DFT results

## [Sn(C2H4O7P2)(H2O)2]²⁻(aq), seesaw, singlet, ligand bound by 2 phosphoryl O, protonated at alcohol O; ligand, in any protonation state: 1-hydroxyethane-1,1-diphosphonate
B3LYP-D4/C-PCM with 12 explicit outer waters results
avg. d(Sn–O_phosphoryl): 2.146 Å
average Sn–OH₂ bond length: 2.497 Å
total number of HBs donated to the outer solvating waters: 2
number of HOH···solute hydrogen bonds from the outer waters: 10

## [Sn(HPO4)(H2O)3]⁰(aq), seesaw, singlet, ligand bound by 1 phosphoryl O, protonated at phosphoryl O; ligand, in any protonation state: phosphate
B3LYP-D4/C-PCM with 12 explicit outer waters results
avg. d(Sn–O_phosphoryl): 2.153 Å
average Sn–OH₂ bond length: 2.463 Å
total number of HBs donated to the outer solvating waters: 5
number of HOH···solute hydrogen bonds from the outer waters: 6

## [Sn(H2PO4)(OH)3(H2O)2]⁰(aq), octahedral, singlet, ligand bound by 1 phosphoryl O, protonated at phosphoryl O ×2; ligand, in any protonation state: phosphate
B3LYP-D4/C-PCM with 12 explicit outer waters results
avg. d(Sn–O_phosphoryl): 2.105 Å
d_avg(Sn–OH): 2.049 Å
average Sn–OH₂ bond length: 2.153 Å
total number of HBs donated to the outer solvating waters: 7
number of HOH···solute hydrogen bonds from the outer waters: 7